We ran LC-ωPBE-D3(BJ)/SMD//B3LYP-D4 on the aqueous cleavage of the B-O bond of B(OH)F-OSi(OH)3 (a cluster model of borosilicate glass) by water (helped by H3PO4) (3 further explicit waters, etchant at 1 mol/L, associative path) (remark: this method missed its lab check; the change with temperature is unreliable) and found that its log10(k_Eyring/s⁻¹) per bond at 80 °C with 1 mol/L etchant is 3.4 and its log10(k_Eyring/s⁻¹) per bond at 160 °C with 1 mol/L etchant is 3.1.

We ran ωB97M-V/C-PCM//B3LYP-D4 on aqueous Ge-O scission with HF as the etching species (Ge(OH)2F-OGe(OH)3 cluster for GeO2) (plus 3 explicit H2O, etchant conc. 1 M, proceeding associatively) (remark: this method missed its lab check; the change with temperature is unreliable) and found that its log10(k_Eyring/s⁻¹) per bond at 80 °C with 1 mol/L etchant is 8.0.

When the aqueous cleavage of the B-O bond of B(OH)2-OPO(OH)2 (a cluster model of borophosphosilicate glass) by HF (plus 3 explicit H2O, etchant conc. 1 M, proceeding associatively) is calculated with r2SCAN-D4/SMD//B3LYP-D4 (remark: this method missed its lab check; the change with temperature is unreliable), the log10(k_Eyring/s⁻¹) per bond at 80 °C with 1 mol/L etchant is 9.0.

We ran ωB97M-V/C-PCM//B3LYP-D4 on the aqueous cleavage of the Si-N bond of Si(NHSiH3)2F-NHSiH3 (a cluster model of silicon nitride) by NH2OH (by its O) (plus 3 explicit H2O, etchant conc. 1 M, proceeding associatively) (remark: this method missed its lab check; the change with temperature is unreliable; ωB97M-V's Si-N barriers are far below those from measured etch rates) and found that its log10(k_Eyring/s⁻¹) per bond at 80 °C with 1 mol/L etchant is 0.0.

We ran ωB97M-V/C-PCM//B3LYP-D4 on the aqueous cleavage of the Mo-O bond of MoO2(OH)-OMoO2OH (a cluster model of MoO3) by acetic acid (3 further explicit waters, etchant at 1 mol/L, a path on which the metal first binds the new group) (remark: this method missed its lab check; the change with temperature is unreliable; rough, as its top isn't a saddle; B3LYP-D4 and ωB97M-V disagree, so the saddle may be misplaced; the metal has fewer neighbors than in many solids, so may react far more easily than its film; the metal may hold too few waters; ωB97M-V's barriers on metals are below measured ones; forms with a further bridge, which can be much lower, were left out) and found that its log10(k_Eyring/s⁻¹) per bond at 80 °C with 1 mol/L etchant is -1.6.

We ran r2SCAN-D4/SMD//B3LYP-D4 on the aqueous cleavage of the Si-N bond of Si(NH2)3-NH2 (a cluster model of silicon nitride) by water (helped by NH4⁺) (plus 3 explicit H2O, etchant conc. 1 M, proceeding associatively) (remark: this method missed its lab check; the change with temperature is unreliable; ωB97M-V's Si-N barriers are far below those from measured etch rates) and found that its log10(k_Eyring/s⁻¹) per bond at 80 °C with 1 mol/L etchant is 6.2.

We ran PBE0-D3(BJ)/SMD//B3LYP-D4 on the aqueous cleavage of the Si-N bond of Si(NHSiH3)2(NH2)-NHSiH3 (a cluster model of silicon nitride) by water (helped by H3PO4) (3 further explicit waters, etchant at 1 mol/L, associative path) (remark: this method missed its lab check; the change with temperature is unreliable; probably overstates the barrier, as another protonated group would leave first; another path, with a much lower barrier, may be taken instead; ωB97M-V's Si-N barriers are far below those from measured etch rates) and found that its log10(k_Eyring/s⁻¹) per bond at 80 °C with 1 mol/L etchant is 4.6 and its log10(k_Eyring/s⁻¹) per bond at 160 °C with 1 mol/L etchant is 5.5.

When the wet-etch step in which aqueous H3O⁺ hydrolyzes the Si-C bond of a Si(OH)3-C(SiH3)3 cluster representing SiC or SiCO (plus 3 explicit H2O, etchant conc. 1 M, proceeding associatively) is calculated with ωB97M-V/C-PCM//B3LYP-D4 (remark: this method missed its lab check; the change with temperature is unreliable; probably too high, as the hydronium must stay beside the bond), the log10(k_Eyring/s⁻¹) per bond at 80 °C with 1 mol/L etchant is -18.1 and the log10(k_Eyring/s⁻¹) per bond at 160 °C with 1 mol/L etchant is -14.3.

When water-induced Si–C bond rupture in a low-κ organosilicate modeled as a Si(OSiH3)2(OH)-CH3 cluster in aqueous solution (neat H₂O, associative path, 3 added explicit H₂O) is calculated with ωB97M-V/C-PCM//B3LYP-D4 (remark: this method missed its lab check; the change with temperature is unreliable), the log₁₀(k_TST/s⁻¹) per bond (pure H₂O, 80 °C) is -20.1 and the log₁₀(k_TST/s⁻¹) per bond (pure H₂O, 160 °C) is -15.8.

When aqueous In-O scission with HF as the etching species (InF2(H2O)-OIn(OH)2(H2O) cluster for In2O3) (3 additional explicit water molecules, 1 M etchant, pathway in which the metal first binds the incoming group) is calculated with LC-ωPBE-D3(BJ)/SMD//B3LYP-D4 (remark: this method missed its lab check; the change with temperature is unreliable; the metal has fewer neighbors than in many solids, so may react far more easily than its film; the metal may hold too few waters; ωB97M-V's barriers on metals are below measured ones; forms with a further bridge, which can be much lower, were left out), the log10(k_Eyring/s⁻¹) per bond at 80 °C with 1 mol/L etchant is 5.5.

When the aqueous-phase scission of the Si-C linkage by OH⁻ in the Si(CH3)3-CH3 cluster representing an organosilicate low-κ dielectric (3 additional explicit water molecules, 1 M etchant, direct pathway without adduct formation) is calculated with ωB97M-V/C-PCM//B3LYP-D4 (remark: this method missed its lab check; the change with temperature is unreliable; B3LYP-D4 and ωB97M-V disagree, so the saddle may be misplaced), the log10(k_Eyring/s⁻¹) per bond at 80 °C with 1 mol/L etchant is -14.3.

We ran DLPNO-CCSD(T)/CBS//B3LYP-D4 plus ωB97M-V/SMD solvation on the reaction of the OH⁻ anion with SiH2F–GeH3 (model compound for SiGe) that cleaves the Si–Ge linkage in water (plus 3 explicit H2O, etchant conc. 1 M, proceeding associatively) (remark: this method missed its lab check; the change with temperature is unreliable; rough, as its top isn't a saddle; ωB97M-V's barriers for Ge and SiGe are far above those from measured etch rates) and found that its log10(k_Eyring/s⁻¹) per bond at 80 °C with 1 mol/L etchant is 6.3.